We ran PBEsol on CsMgAgTe2 [I-4m2] and found that its static dielectric constant κ is 10.6.